Computed values

With r2SCAN, we obtain for InZr3N5 (Cm) a volume of 13 Å³ per atom.
Calculations on Ti2Mo3Al5 (C2/m) with r2SCAN yield an enthalpy of formation of -0.3 eV per atom.
Calculations on wurtzite ZnO (P63mc) with AFQMC on cohesion (with the RPA's size correction) yield an atomisation energy per atom calculated with AFQMC of 3.80 eV per atom and a fraction of the cohesive energy due to electron correlation of 40 %. In experiments on ZnO (P63mc), the cohesive energy is 3.78 eV per atom (printed per chemical bond, four bonds per atom pair).
Calculations on LiFeP2O7 (P-1) with r²SCAN+U yield a shear elastic modulus of 40 GPa and a Young's modulus of elasticity of 102 GPa.
With r²SCAN+U+rVV10, we obtain for MnRuO3(SO4) (C222_1) a calculated band gap of 0.7 eV.
Calculations on La2BeO4 (I-42d) with r2SCAN yield an enthalpy of formation of -3.3 eV per atom.
Calculations on Zn2Nb2Se5 (P3m1) with r²SCAN+rVV10 yield a volume of 21 Å³ per atom.
Calculations on NaFe2CrOF8 (Pnma) with r²SCAN+U yield a magnetic moment of 0.0 μB/atom.